compound, symmetry, system, method, theoretical bandgap [eV]
ordered HgS0.25Se0.25Te0.5, I-42m, -, optB88-vdW, 0.00
Al2S2Se, Imm2, keeping the Ga2S2Se lattice, DFT-HSE06, 2.17
NbSn3S8, P-3m1, -, LDA (VWN), 0.00
BaNiPF, P4/nmm, +0.8% biaxial strain in the (001) plane, DFT-HSE06, 0.00